## Na₄NpO₅ (No. 87), neutral O vacancy (V_O) (5-fold site), 30-atom cell, from the pure elements
PBEsol results
formation energy: 4.79 eV

## C₇GeSi₆Sn₂ (No. 8), As substituting for C (As_C) (site 2 of 7), 1 in 14
r2SCAN results
substitution energy: 3.09 eV